Simulation summary

[harmonic transition-state theory on r2SCAN+rVV10//rev-vdW-DF2] the reaction Al(C2H5)2(hfac)* → Al(C2H5)2* + hfac* on Al-terminated θ-CuAl2(001), hfac: hexafluoroacetylacetonate (remark: the same calculation in rev-vdW-DF2 missed its lab check on barriers; the surface itself rearranges; the barrier may be too low, as DFT didn't follow the whole path; DFT didn't follow the whole path): log10 of the reverse rate constant in s⁻¹ at 300 °C, per site at unit coverages = 4.3
[ωB97M-V//PBE0-D3(BJ)] gas-phase reaction CH3C(CH2)NC(CH3)NCCH2 → CH3C(NH)NCCH2 + CH2CCH2 (remark: not checked against measurements): reaction enthalpy ΔrH at T = 298 K = 134.2 kJ mol⁻¹
[r2SCAN+rVV10] polar orthorhombic (Pca21) HfO2 with Ti on 12.5% of the cation sites, (001) film at 0% biaxial strain, one quasi-random Hf28Ti4O64 cell: average effective coordination number of Ti = 6.1, mean Ti bond length = 2.020 Å, average effective coordination number of Hf = 6.8, mean Hf bond length = 2.126 Å, average effective coordination number of O = 3.4, mean O bond length = 2.109 Å
[HSE06 on r2SCAN+rVV10 geometries] tetragonal P42/nmc ZrO2 with Gd substituting 6.25% of the cation sites and charge-compensating vacancies on 1.56% of the O sites, coherent with the (111) plane of the polar phase at 0% biaxial strain, in its own most stable orientation, one SQS supercell (Zr30Gd2O63) (remark: the same calculation in r2SCAN+rVV10 missed its lab check): ΔE relative to the polar Pca2_1 film = 7.6 meV per formula unit
[HSE06 on r2SCAN+rVV10 geometries] tetragonal P42/nmc Hf0.5Zr0.5O2 with Ca substituting 3.12% of the cation sites and charge-compensating vacancies on 1.56% of the O sites, coherent with the (111) plane of the polar phase at 0% biaxial strain, in its own most stable orientation, one SQS supercell (Zr16Hf15CaO63) (remark: not checked against measurements): calculated band gap (counting any defect levels) = 5.63 eV
[DFT (LDA)] antipolar orthorhombic (Pbca) ZrO2 doped with 3.12 cat.% Mg, charge-compensated by oxygen vacancies on 1.56% of the O sites, coherent with the (111) plane of the polar phase at +1% biaxial strain, in its own most stable orientation, one SQS supercell (Zr31MgO63) (remark: not checked against measurements): calculated band gap (counting any defect levels) = 3.57 eV
[transition-state theory on optB88-vdW//r2SCAN+rVV10] amorphous SiO2 at 4.1 OH per nm² with surface O-MoCl4* formed via O-H* + MoCl5 → O-MoCl4* + HCl, reaction MoCl4* + H2 → MoHCl3* + HCl, lateral cell area 1.45 nm², under 10 Pa of gas (remark: not checked against measurements; from a constrained structure, not a true saddle; one patch of a glass that a learned potential made; the precursor's own reaction is doubtful; the slab has a lower form; with estimated vibrations): log10 of the probability of reaction per gas-surface collision at 250 °C = -11.2
[r2SCAN ΔSCF on r2SCAN+rVV10 geometries] bare RuAl (110) substrate, C atom (bonded to 3 H and N; one of 3 alike) of intact adsorbed AlH3(NMe3), surface coverage 1.00 nm⁻² (remark: not checked against measurements; partly dissociated, with a bond stretched by over 18%): initial-state part of the C 1s shift (relative to C bonded to 3 H and N in gaseous AlH3(NMe3), after adding the adsorbate-free surface's work function) = 0.82 eV
[rev-vdW-DF2] β-Si3N4(0001) surface terminated with 6.0 NH2 and 6.0 NH per nm², band of the symmetric N-H stretch of weakly hydrogen-bonded NH2 bonded to Si (5 modes per cell) at the reacting site before the step N-H* + Hf(NEtMe)4 → N-Hf(NEtMe)3* + HNEtMe, 1.5 nm² surface cell (remark: not checked against measurements): per-cell infrared absorption intensity for light polarized normal to the surface = 0.1 km/mol
[LAK on r2SCAN geometries] a-In–Ga–Zn–O with cation ratio In:Ga:Zn = 3:2:1, Ga atom (neighbours O at 1.82, 1.82 and 1.87 Å; nearest metal In at 3.20 Å; 1.78 Å from the defect) with the most spin in its sphere at an O vacancy (charge +1; the missing O was bonded to 1 In and 2 Ga; nearest metals Ga at 1.8 Å, Ga at 2.1 Å, In at 2.6 Å, Ga at 3.3 Å and Zn at 3.6 Å) (remark: a learned potential made the glass; it may ionize in a larger cell; this form is never the stable one in HSE06): atomic s spin population ρs in the PAW sphere = 0.087 electrons, p-electron spin moment of the atom within its PAW sphere = 0.091 electrons, local d spin magnetization in the PAW sphere = 0.004 electrons
[HSE06 on r2SCAN geometries] a-In–Ga–Zn–O with cation ratio In:Ga:Zn = 2:1:1, O atom (bonded to 2 In and 2 Zn; to 2 In and 1 Zn without the defect; 2.66 Å from the defect) at an O vacancy holding one H (charge -1; as H on metal; the missing O was bonded to 3 In and 1 Zn; nearest metals Ga at 1.6 Å, In at 1.7 Å, In at 2.4 Å, Zn at 3.0 Å and In at 3.6 Å) (remark: such values missed their lab check; a learned potential made the glass; metals trap two of the electrons, and in HSE06 such forms are almost never as stable as charge +1): C_Q (e²qQ/h) of ¹⁷O = -3.05 MHz
[r2SCAN+rVV10] antipolar orthorhombic (Pbca) HfO2 co-doped with 6.25 cat.% In and 6.25 cat.% Nb, stress-free, Hf28In2Nb2O64 SQS supercell, one configuration: average Bader charge of In = 2.04 e, average Bader charge of Hf = 2.73 e, average Bader charge of Nb = 2.89 e, average Bader charge of O = -1.35 e
[DFT-r2SCAN] diamond cubic Si (Fd-3m), As on Si's site next to Se on Si's site, net spin 0 μB at charge +1 and 1 μB at charge 0 (remark: depends on the cell's size; from an extrapolated curve; such barriers missed their lab check, and real ones can be far lower): Eb,n (classical, CC diagram, q = +1 before capture) = 0.09 eV
[ωB97X-D3(BJ)] gaseous TiCl2(NMe2), name: dichloro(dimethylamido)titanium: vibrational zero-point energy = 2.312 eV
[optB88-vdW//rev-vdW-DF2] H atom transfer from adsorbed CH2OH to the Si-terminated TaSi2(10-12) surface, leaving CHOH* (remark: the same calculation in rev-vdW-DF2 missed its lab check): activation energy from the adsorbed reactant = 1.20 eV
[transition-state theory on optB88-vdW//r2SCAN+rVV10] bare ruthenium(0001), reaction [C6H13S]* + HfCl4 → Cl* + [C6H13S]HfCl3 at a full inhibitor layer of hexanethiol (bound by HexSH → C6H13S* + ½ H2; 5.7 per nm²), lateral cell area 1.57 nm², under 10 Pa of gas (remark: not checked against measurements; from a constrained structure, not a true saddle; the separated products may be too high; the top may be a constrained point on the way into the layer; with estimated vibrations): log10 of the net turnover frequency in s⁻¹ at 150 °C, neglecting competing reactions = -31.7, log10 of the net turnover frequency in s⁻¹ at 250 °C, neglecting competing reactions = -25.8, log10 of the net turnover frequency in s⁻¹ at 350 °C, neglecting competing reactions = -21.7
[rev-vdW-DF2] COS adsorbed on bare W(110), coverage 0.88 per nm², intact (remark: the same calculation in r2SCAN+rVV10 missed its lab check; at best metastable, as a reacted form is lower in r2SCAN+rVV10): E_ads (negative for stable adsorption) = -2.84 eV
[DFT-r2SCAN] Ti adatom on TiSi2(010) (C49 structure, Si-terminated), without reconstruction, thermodynamically most stable termination (remark: this method missed its lab check on pure metals' adatoms; its lowest form is Si vacancy plus Ti on Si's site plus 2 × Si adatom; a lower path may exist; this ideal face wouldn't be stable in equilibrium): transition-state energy relative to the unreconstructed defect for migration perpendicular to [100] = 0.22 eV
[HSE06 on r2SCAN geometries] a-In–Ga–Zn–O with cation ratio In:Ga:Zn = 3:1:1, O atom (bonded to 1 In, 1 Ga and 1 Zn; 3.54 Å from the defect) at an O vacancy holding one H (charge +1; as H on metal; the missing O was bonded to 2 In and 2 Zn; nearest metals Zn at 1.8 Å, In at 2.2 Å, Zn at 2.6 Å, In at 3.1 Å and Ga at 3.1 Å) (remark: such values missed their lab check; a learned potential made the glass): C_Q (e²qQ/h) of ¹⁷O = -2.89 MHz
[r2SCAN + SOC + a Boltzmann size-effect model] Cu2Cd Laves phase (P63/mmc), Fuchs–Sondheimer p = 0, no grain-boundary scattering, averaged over orientations (remark: not checked against measurements; its bulk resistivity comes from a calculation that missed its lab check): ρ_film (5 nm, 295 K) = 16.2 μΩ·cm, ρ_film (10 nm, 295 K) = 11.9 μΩ·cm, ρ_film (20 nm, 295 K) = 9.44 μΩ·cm, ρ_film (50 nm, 295 K) = 7.94 μΩ·cm
[B2GP-PLYP-D3(BJ)//ωB97X-D3(BJ)] gas-phase dissociative ionization e⁻ + Y(OMe) → Y + OCH3⁺ (rearranged) + 2 e⁻ (remark: not checked against measurements; an atom's spin-orbit lowering may be too small): minimum energy thermochemically required for the reaction at 0 K = 12.44 eV
[binary-encounter-Bethe (BEB) theory on Hartree-Fock orbitals with an ωB97M-V threshold] gaseous SiCl2(OEt), name: dichloro(ethoxo)silicon (remark: not checked against measurements): Maxwell-averaged electron ionisation rate coefficient ⟨σv⟩ at Te = 2 eV = 3.1e-16 m³/s, Maxwell-averaged electron ionisation rate coefficient ⟨σv⟩ at Te = 3 eV = 2.5e-15 m³/s, Maxwell-averaged electron ionisation rate coefficient ⟨σv⟩ at Te = 5 eV = 1.7e-14 m³/s, Maxwell-averaged electron ionisation rate coefficient ⟨σv⟩ at Te = 10 eV = 9.7e-14 m³/s
[HSE06 + Boltzmann transport with a constant mean free path] δ-yttrium(II) hydride (Fm-3m), r2SCAN lattice parameters and atomic positions (remark: the same calculation in r2SCAN missed its lab check): ordinary Hall effect (OHE) coefficient at 295 K (weak field, negative for electrons) = 0.125 ×10⁻¹⁰ m³/C
[RPBE//rev-vdW-DF2] reaction Ta(N(CH3)2)* → Ta* + N(CH3)2* on N-terminated ε-TaN(10-11): activation energy from the adsorbed reactant = 1.33 eV
[LAK on r2SCAN geometries] amorphous In-Zn-O with In:Zn = 1:2, Zn atom (bonded to 4 O; 3.85 Å from the defect) at an O vacancy holding one H (charge +1; as H on metal; the missing O was bonded to 1 In and 3 Zn; nearest metals Zn at 1.6 Å, Zn at 2.3 Å, In at 2.3 Å, Zn at 2.9 Å and Zn at 3.6 Å) (remark: such values missed their lab check; a learned potential made the glass; includes a lasting rearrangement of the glass; the sign means little, as η is near 1): C_Q (e²qQ/h) of ⁶⁷Zn = 18.1 MHz
[LAK on r2SCAN geometries] amorphous InGaZnO4 (cooled at 3 K/ps), O atom (neighbours Zn at 2.00 Å (which has 4 O), In at 2.24 Å (6 O), In at 2.25 Å (6 O), In at 2.26 Å (6 O); 2.58 Å from the defect) at interstitial H (charge 0; as H on metal; nearest metals Zn at 1.8 Å, Zn at 1.9 Å, In at 2.5 Å, Ga at 2.8 Å and Zn at 3.4 Å) (remark: a learned potential made the glass; the structure isn't a minimum in HSE06; this form is never the stable one in HSE06): atomic s spin population ρs in the PAW sphere = 0.003 electrons, p-electron spin moment of the atom within its PAW sphere = 0.085 electrons
[HSE06 on r2SCAN geometries] a-In–Ga–Zn–O with cation ratio In:Ga:Zn = 5:1:6, O atom (bonded to 3 In and 1 Zn; 3.59 Å from the defect) at interstitial H (charge -1; as a hydroxyl; nearest metals Zn at 2.5 Å, In at 2.6 Å, In at 2.6 Å, Ga at 2.7 Å and Zn at 2.9 Å) (remark: such values missed their lab check; a learned potential made the glass; it may ionize in a larger cell; metals trap two of the electrons, and in HSE06 such forms are almost never as stable as charge +1; the sign means little, as η is near 1): C_Q (e²qQ/h) of ¹⁷O = 2.56 MHz
[B2GP-PLYP-D3(BJ)//ωB97X-D3(BJ)] gas-phase dissociative ionization e⁻ + MoO2Cl(OMe) → MoOCl(OMe) + O⁺ + 2 e⁻ (remark: not checked against measurements): minimum energy thermochemically required for the reaction at 0 K = 20.28 eV
[r2SCAN+rVV10] Ag(111) with its terrace covered by 3.5 Br per nm², etch step *AgBr + *Br → AgBr2(g) (the Ag is an adatom, and takes Br from the terrace), 1.15 nm² supercell (remark: not checked against measurements; another form of the site takes a further ligand with no barrier; the open-shell product is less sure): ΔE_rxn (to separated products) = 3.61 eV
[r2SCAN on r2SCAN+rVV10 geometries] hydroxylated anatase TiO2(001) at a terminal OH coverage of 4.7 nm⁻², N atom (in C6H19N2Si, which has no bond to the surface; bonded to H, 2 C and Si; donating an H bond to O) of reacted SiMe2(NMe2)2 (turned into C6H19N2Si (with H from the slab, with no bond to the surface)), surface coverage 0.78 nm⁻² (remark: the real surface's full reconstruction is left out; other products may be lower): ground-state q_Bader(N) = -1.45 e, final-state Bader charge of N, including the core-hole charge = -1.33 e, increase in the adsorbate's Bader electron population with the core hole (an overestimate of the charge transfer) = 0.11
[transition-state theory on ωB97M-V//r2SCAN+rVV10] otherwise H-covered 4H-SiC(0001), reaction CH3* → CH2* + H* (decomposition of an adsorbed fragment; the group's H moves to a surface Si atom that is two bonds from its site) at two neighbouring top atoms (Si-CH3 and bare Si), 0.98 nm² cell (remark: r2SCAN+rVV10 missed its lab check on barriers): log10 of the rate coefficient for crossing the barrier, in s⁻¹, at 1100 °C = 7.9, log10 of the rate coefficient for crossing the barrier, in s⁻¹, at 1350 °C = 8.7, log10 of the rate coefficient for crossing the barrier, in s⁻¹, at 1600 °C = 9.3
[LDA on rescaled PBEsol geometries] Al3Sc, (223) surface, L12 structure, unreconstructed, vicinal to (111), second lowest-energy edge termination in PBEsol at midway chemical potentials, whose least coordinated atom is Al with 7 neighbours, with 0.33 fewer Sc atoms per period than the crystal and its terraces would have (remark: not checked against measurements): surface formation energy (chemical potentials midway between the pure elements' limits) = 1.65 J m-2